scalar-relativistic r2SCAN gives a free pair of neutral rhenium and thallium atoms (lowest electronic state found, spin-unrestricted) (remark: spin-contaminated, so the true ground state's may differ) a net unpaired electron count at an internuclear distance of 1.4 Å of 2, a net unpaired electron count at an internuclear distance of 1.6 Å of 2, a net unpaired electron count at an internuclear distance of 1.8 Å of 2, a net unpaired electron count at an internuclear distance of 2.2 Å of 4 and a net unpaired electron count at an internuclear distance of 2.6 Å of 4.
rev-vdW-DF2 predicts that the surface reaction SiH4_ad → SiH3_ad + H_ad on Si-terminated TaSi2(10-12) in the presence of 17.7 coadsorbed Ta per nm² (1.53 nm² cell) (remark: the layer has a lower arrangement that the search missed) has a dTS(Si-H), breaking bond of 2.21 Å, a rigid-slab imaginary frequency at the first-order saddle point, given as a positive number of 428 1/cm, a net QTAIM charge on the adsorbate in the transition state of -1.29 e and a ZPE correction to the forward barrier of -0.09 eV.
r2SCAN meta-GGA predicts that an extra Ru atom in amorphous ZrSiO4 (charge -1, Fermi level at mid-gap, mean over cells' lowest sites) (remark: not checked against measurements; a learned potential made the glass) has a solution energy referenced to bulk Ru of 4.64 eV and an incorporation energy relative to an isolated Ru atom of -1.63 eV.
r2SCAN meta-GGA predicts that 3C-SiC (F-43m) with S on 3.12% of the C sites (1.5×10²¹ cm⁻³) (periodic array of neutral dopants, at the undoped r2SCAN lattice, no spin-orbit coupling) (remark: not checked against measurements) has an unfolded-band spectral weight at kF of 68 %, a S character of the band at the Fermi surface of 4.2 % and a wavefunction weight of the undoped band on the replaced atom at kF of 0.9 %.
PBEsol on r2SCAN+rVV10 geometries gives a hexagonal wurtzite Al0.67Sc0.33N(0001) slab between the Ti-terminated (111) surfaces of two TiN electrodes shorted together (8 cation planes thick, ordered alloy with zigzag chains of the rarer cation, rock-salt TiN strained to fit the film, single domain, with Mg in place of all the outermost cations at its top interface, at the top electrode) (remark: the same calculation in r2SCAN+rVV10 missed its lab check; the electrode is strained by up to 5.6%; an interface reacted; includes any change in the interface's bonding) a Φn(P away from electrode) − Φn(P toward electrode) of 0.42 eV.
RPBE ΔSCF on r2SCAN+rVV10 geometries gives an F atom (bonded to C, and to Ir of the surface) of intact adsorbed CF3 on (111) surface of iridium with 25% of its fcc hollows occupied by oxygen in a 2×2 superstructure (coverage 0.98 per nm²) (remark: its lab check passed, but had no case like this; a bond of the surface opens) a BE(F 1s) relative to the Fermi edge with single-line experimental calibration of 685.31 eV.
HSE06 hybrid DFT predicts that Tc on Ga's site in β-Ga2O3 (space group C2/m) (charge +2, spin 1, on the Ga site with 6 O at a mean 2.00 Å, about C1 symmetry, nucleus: Ga with 4 O at 1.81 to 1.93 Å, 3.4 Å from the atom with the most spin) has a ⁶⁹Ga nuclear quadrupole coupling eQV_zz/h of 36.5 MHz, a ηQ of 0.14, a Voronoi atomic spin population ρ of 0.007 electrons, a spin-up minus spin-down s occupation in the atom's PAW sphere of 0.003 electrons, a Np↑ − Np↓ in the atom's PAW sphere of 0.006 electrons and an integrated d spin density inside the atomic PAW sphere of 0.001 electrons.
PBE0-D4//rev-vdW-DF2 gives solid Mg(tmeda)(hfac)2 (molecular crystal, space group C2/c, 2 formula units per primitive cell) (remark: the same calculation in rev-vdW-DF2 missed its lab check on differences between like compounds) an enthalpy of sublimation at 298 K of 94.8 kJ mol⁻¹.
r2SCAN on r2SCAN+rVV10 geometries predicts that 2H-WSe2 (P63/mmc) with Sn on 4.17% of the W sites (6.7×10²⁰ cm⁻³) (bulk layered crystal, periodic array of neutral dopants, at the undoped r2SCAN+rVV10 lattice, site symmetry -6m2, no spin-orbit coupling) (remark: not checked against measurements; another form is close in energy, and other methods may prefer it) has an undoped-host energy of the conduction valley 0.25 of the way from K toward H, measured from the CBM of 0.255 eV, a doping-induced change in the energy of the electron valley at 0.25 along the K→H line above the conduction band edge of -0.036 eV and a depth of the valence valley at K below the valence band edge in the undoped host of 0.225 eV.
r2SCAN meta-GGA predicts that a Zn atom (bonded to 3 O and 1 H; to 4 O without the defect; 1.81 Å from the defect) at an O vacancy holding one H (charge +1; as H on metal; the missing O was bonded to 1 Ga and 2 Zn; nearest metals Ga at 1.8 Å, Zn at 2.1 Å, Zn at 2.8 Å, Zn at 3.2 Å and Zn at 3.3 Å) in amorphous phase of In-Ga-Zn-O with 1:1:4 cation stoichiometry (remark: such values missed their lab check; a learned potential made the glass) has an electric quadrupole interaction constant C_Q(⁶⁷Zn) of 18.6 MHz and an asymmetry parameter η of the electric field gradient tensor of 0.50.
rev-vdW-DF2 predicts that Al(CH3CH(CH2)CH3)2(CH3) adsorbed on Al-terminated D023-ZrAl3(110) (remark: this method missed its lab check on binding energies; some starts fell apart, so it may be short-lived) has a harmonic-oscillator adsorption free energy at 10 Pa, 200 °C of 0.11 eV, a harmonic-oscillator adsorption free energy at 10 Pa, 300 °C of 0.43 eV and a harmonic-oscillator adsorption free energy at 10 Pa, 400 °C of 0.75 eV.
LAK on r2SCAN geometries gives a Zn atom (bonded to 5 O; to 4 O without the defect; 3.68 Å from the defect) at an O vacancy (charge +2; the missing O was bonded to 1 In and 3 Zn; nearest metals Zn at 2.4 Å, Zn at 2.5 Å, Zn at 2.7 Å, Zn at 3.1 Å and In at 3.1 Å) in amorphous In-Zn-O with In:Zn = 1:5 (remark: such values missed their lab check; a learned potential made the glass; includes a lasting rearrangement of the glass) an electric quadrupole interaction constant C_Q(⁶⁷Zn) of -28.6 MHz.